First-principles data

crystal & symmetry & system & theory & result \\
\hline
Ti-Ni-Ir compound Ti$_2$NiIr & Fm$\bar{3}$m & (111)-oriented surface, terminated by a half layer of Ni, with Ti beneath & r2SCAN meta-GGA & outward relaxation of surface Ni atoms relative to the slab center -0.48 Å \\
Hf2MnCo & P4/mmm & (102) surface, ending in Hf2MnCo over Hf2MnCo & r2SCAN meta-GGA & WF 4.19 eV \\
BaGeF6 & R-3 & (14-50) surface, ending in F (out of BaGeF2) over half a plane of F, half a plane of F, BaGeF (out of BaGeF2) and 2 F & r2SCAN meta-GGA & outward relaxation of surface F atoms relative to the slab center -0.04 Å \\
barium copper tungsten oxide (Ba$_2$CuWO$_6$) & I4/mmm & (112)-oriented surface, terminated by a half layer of O, with O beneath & r2SCAN meta-GGA & E$_{surf}$ 0.86 J m-2 \\